Computed values

At the PBEsol level, NiAgCuAl4 (Pm) shows a density of 5.655 g/cm³, a mean distance to the nearest neighbour of 2.567 Å, a lattice constant c of 14.53 Å, a β of the conventional cell of 96.48 °, a mean distance from Ag to its 12 nearest neighbours of 2.728 Å and a mean distance from Ni to its 12 nearest neighbours of 2.708 Å.
At the HSE12s level, the (11-20) surface plane of In5N3As2 (R-3m) (5.2 Å slab) shows a computed band gap of 0.23 eV.
At the PBEsol level, Y5SbBi4 (Immm) shows a formation energy of -1.01 eV/atom.
At the vdW-DF-C09 level, the (110) surface plane of Sc5RuPd4 (P4/mmm) (4.6 Å slab) shows a density of states within about 0.2 eV of the Fermi level of 0.662 states/eV per atom.
At the HSE06 level, Zr3IrGa5 (P-62m) shows a density of states within about 0.2 eV of the Fermi level of 0.286 states/eV per atom.
According to r2SCAN, the neutral point defect V_Pt (5-fold site) in Ca2Pt3AgGe4 (P-4m2) (pure-element reservoirs, 30-atom supercell) has a formation energy of 2.17 eV.
According to PBEsol, ZrPd2Al5 (I4/mmm) has a bulk modulus of 129 GPa.
At the MS2 level, As substituting for W in D019 WIr3 (P63/mmc) (1 in 6) shows a density of states within about 0.4 eV of the Fermi level of 0.554 states/eV per atom.